DFT results

Hf4CN in I-4m2 by HISS => density of states within about 0.2 eV of the Fermi energy 0.282 states/eV per atom
MgZr3N in Pmmm, under 12 GPa pressure by DFT-PBEsol => density of states within about 0.2 eV of the Fermi energy 0.604 states/eV per atom